Simulation summary

Formula	Case	Theory	Average distance from the Be adatom to its bonded host neighbors [Å]	Mean beryllium–host bond length with beryllium in the outermost layer [Å]
clean (11-20) surface of InN	reaction Be (adatom) + In (top layer) → Be (top layer) + In (adatom) (incorporation of an adatom), periodic surface cell, 1.40 nm²	r²SCAN+rVV10	2.46	1.92